Calculated properties

tin(II) monofluorophosphate (space group P2$_{1}$/c, no. 14), two-dimensional crystal, 1-layer-thick film by r2SCAN+rVV10 -> mean distance to the nearest neighbour 1.627 Å, height between the outermost atoms 4.706 Å, lattice constant a 4.587 Å, lattice constant b 6.024 Å
CaMgIn (space group Pnma, no. 62), (001) surface, 8.7-Å-thick slab by r2SCAN -> mean distance to the nearest neighbour 3.035 Å, distance between the film's outermost nuclei 7.172 Å, shortest distance between two atoms 2.901 Å
Rh$_{2}$ZnIn$_{2}$ (space group P4/mbm, no. 127), (100) surface, 9.8-Å-thick slab by r2SCAN -> mean distance to the nearest neighbour 2.569 Å, distance between the film's outermost nuclei 8.645 Å, shortest distance between two atoms 2.457 Å
Ag$_{3}$ZnIn$_{3}$ (space group P6$_{3}$/mmc, no. 194), (0001) surface, 4.5-Å-thick slab by r2SCAN -> mean distance to the nearest neighbour 2.766 Å, distance between the film's outermost nuclei 2.307 Å, shortest distance between two atoms 2.755 Å
ScInS3 (space group P21/m), sheet, 1 layer by HSE06+D3 -> mean distance to the nearest neighbour 2.465 Å, height between the outermost atoms 7.371 Å, lattice constant a 3.842 Å, lattice constant b 6.456 Å
ThCd$_{2}$ (space group P6/mmm, no. 191), (11$\bar{2}$0) surface, 10.0-Å-thick slab by r2SCAN -> mean distance to the nearest neighbour 3.070 Å, distance between the film's outermost nuclei 7.960 Å, shortest distance between two atoms 2.853 Å
Ag$_{5}$F$_{4}$Br (space group I4/m, no. 87), (100) surface, 7.8-Å-thick slab by HSE06 -> mean distance to the nearest neighbour 2.346 Å, distance between the film's outermost nuclei 6.898 Å, shortest distance between two atoms 2.255 Å
In3Ga2Te3Se2 (space group I4/mmm), (100) surface, 4.2 Å film by PBEsol -> mean distance to the nearest neighbour 2.676 Å, distance between the film's outermost nuclei 2.933 Å, shortest distance between two atoms 2.418 Å
4H-lead(II) iodide, two-dimensional crystal, 1-layer-thick film by r2SCAN+D3(BJ) -> mean distance to the nearest neighbour 3.246 Å, height between the outermost atoms 3.765 Å, lattice constant a 4.581 Å
Fe$_{2}$CoPt$_{3}$ (space group Cmmm, no. 65), (010) surface, 11.4-Å-thick slab by r2SCAN -> mean distance to the nearest neighbour 2.643 Å, distance between the film's outermost nuclei 9.582 Å, shortest distance between two atoms 2.611 Å
Ta$_{6}$Ni$_{7}$ (space group R$\bar{3}$m, no. 166), (10$\bar{1}$1) surface, 4.1-Å-thick slab by r2SCAN -> mean distance to the nearest neighbour 2.446 Å, distance between the film's outermost nuclei 3.272 Å, shortest distance between two atoms 2.379 Å
TiTa (space group P4/mmm, no. 123), (101) surface, 10.3-Å-thick slab by r2SCAN -> mean distance to the nearest neighbour 2.688 Å, distance between the film's outermost nuclei 9.248 Å, shortest distance between two atoms 2.623 Å